Calculated properties

1. α-quartz SiO₂(0001) (bare, siloxane-bridged surface, no silanols), etch step (*O)SiF3 + HCl(g) → *OH + SiClF3(g) (HCl breaking the last Si-O back bond; once the site has reacted with 3 HF), simulation box with 1.44 nm² in-plane area: rev-vdW-DF2//r2SCAN+rVV10 (remark: not checked against measurements) reactant adsorption energy (negative if bound) -0.22 eV, E(separated products) − E(separated reactants) 0.24 eV, net energy change from separated reactants to separated products at the best site located 0.18 eV, reaction energy from separated reactants to adsorbed products -0.03 eV, E_des of the gaseous product 0.27 eV
2. H2 adsorbed on Al-terminated Al3Ta(110) precovered with 8.6 Cl per nm², 1.4 nm² cell: r2SCAN+rVV10//rev-vdW-DF2 (remark: the same calculation in rev-vdW-DF2 missed its lab check on clean surfaces; the surface itself rearranges; the layer has a lower arrangement that the search missed; may include a further rebuilding of the surface) binding energy to the surface (negative if bound) -0.05 eV, adsorption energy relative to that on the clean surface (positive = destabilized) 0.00 eV
3. tetragonal germania, Ge-site Tc (TcGe), ground-state structure at each charge state q: DD-r2SCAN (remark: the supercell may bias an open shell's anisotropy; not checked against measurements) lowest eigenvalue of the elastic dipole tensor in charge state 0 (positive for lattice expansion) 7.4 eV, P2 (q = 0), elastic dipole tensor eigenvalue with P1 ≤ P2 ≤ P3 (positive for expansion) 10.8 eV, highest principal component of the elastic dipole tensor, P_max (charge state 0, positive for expansion of the host) 15.1 eV
4. paraguanajuatite (bismuth(III) selenide), Bi-site Be (BeBi): DFT-HSE06 (remark: a further charge may be stable; this method missed its lab check) maximum stable charge state 1 e, lowest thermodynamically stable charge state -1 e
5. La,Sc-codoped polar orthorhombic (Pca2_1) ZrO₂ with La on 3.12% and Sc on 3.12% of the cation sites and compensating vacancies on 1.56% of the O sites, 0 GPa, one Zr₃₀LaScO₆₃ quasirandom supercell, spatially uniform +P to −P switching, tetragonal pathway: r2SCAN+rVV10 anion switching displacement relative to the cations (mean) 0.529 Å, average dynamical charge per anion along the switching path -1.97 e
6. zirconium mononitride (ZrN) (Fm3̄m), interstitial Br (Brᵢ), Br on the N site with the host atom pushed off it, p(HBr) = p(H₂) = 1 bar, assuming no compound formation: r2SCAN+rVV10 on rescaled r2SCAN geometries (remark: not checked against measurements; the small cell strains the interstitial, raising its energy) log10 of the bromine solubility (atoms per host atom) at 100 °C -131.0, log10 of the bromine solubility (atoms per host atom) at 400 °C -74.8, log10 of the bromine solubility (atoms per host atom) at 800 °C -48.7
7. non-crystalline In–Ga–Zn oxide with [In]:[Ga]:[Zn] = 10:1:1, In atom (bonded to 5 O; 3.27 Å from the defect) at an O vacancy with one H 2.5 Å away (charge -1; as H on metal; the missing O was bonded to 3 In and 1 Ga; the metals nearest to the vacant site are Ga at 1.6 Å, In at 2.1 Å, In at 2.2 Å, In at 2.4 Å and In at 3.6 Å): DFT-r2SCAN (remark: such values missed their lab check, which had only other elements; a learned potential made the glass; the structure isn't a minimum in HSE06; metals trap two of the electrons, and in HSE06 such forms are almost never as stable as charge +1) nuclear quadrupole interaction constant C_Q(¹¹⁵In) 161 MHz, η (EFG) 0.47
8. non-crystalline In–Ga–Zn oxide with [In]:[Ga]:[Zn] = 3:1:1, Ga atom (bonded to 5 O; 3.67 Å from the defect) at interstitial H (charge -1; as H on metal; nearest metals In at 1.8 Å, In at 2.3 Å, In at 2.7 Å, In at 3.0 Å and Ga at 3.2 Å): DFT-r2SCAN (remark: not checked against measurements; a learned potential made the glass; usually not the lowest form at this charge; without the cell's charged background, about 0.2 eV higher per unit of positive charge; with the core hole its sign may differ) initial-state Ga 1s core-level shift (CLS) from the mean Ga binding energy in the defect-free film -0.21 eV, ΔEB(Ga 1s, initial state) with respect to the same site in the defect-free cell 0.01 eV
9. Mg substituting for Si at the (011) twin boundary in MnP-type NiSi, one solute atom per 0.66 nm²: DFT-r2SCAN (remark: not checked against measurements) Rice-Wang strengthening energy per solute atom (positive = strengthening, negative = embrittling), solute in its most stable site on either fracture surface -0.89 eV, change in work of separation per area, solute in the most favourable surface site on either side of the fracture -0.21 J/m², surface segregation energy from a substitutional site in bulk NiSi, solute at its most stable site on either fracture surface (negative if bound) -0.80 eV
10. gaseous AlF3(thf), name: trifluoro(tetrahydrofuran)aluminium: binary-encounter-Bethe (BEB) theory on G0W0 levels//ωB97X-D3(BJ) (remark: not checked against measurements) total electron ionization cross section at 200 eV 14.4 Å², total electron ionization cross section at 500 eV 8.99 Å², total electron ionization cross section at 1000 eV 5.59 Å²
11. non-crystalline In–Ga–Zn oxide with [In]:[Ga]:[Zn] = 1:3:6, Ga atom (neighbours O at 1.86, 1.88, 1.93 and 2.17 Å; H at 1.63 Å; nearest metal Zn at 2.89 Å; 1.63 Å from the defect) at an O vacancy holding one H (charge -1; as H on metal; the missing O was bonded to 1 In, 1 Ga and 2 Zn; nearest metals Zn at 1.6 Å, Zn at 1.8 Å, Ga at 2.2 Å, In at 2.3 Å and Zn at 2.6 Å): HSE06 ΔSCF on r2SCAN geometries (remark: not checked against measurements; a learned potential made the glass; it may ionize in a larger cell; metals trap two of the electrons, and in HSE06 such forms are almost never as stable as charge +1; without the cell's charged background, about 0.2 eV higher per unit of positive charge) Ga 2p XPS binding energy shift vs. the mean over Ga atoms in the defect-free film -0.38 eV
12. interstitial carbon close to the interface of Al₂O₃ with the (0001) face of 4H-SiC, 1.7 Å into amorphous Al₂O₃ from interface 2 (C face, (0001̄), of 4H-SiC), bonded to 1 Al + 2 O at charge 0 and to 2 Al + 1 O at charge -4: DFT-HSE06 (remark: one site in one model; includes a wider rearrangement of the stack; involves a charge that breaks a bond of the interface's own; the defect moves or rebonds away from this site; not converged with the cell's size; this method missed its lab check) effective correlation energy U_eff at charge state -3 -1.17 eV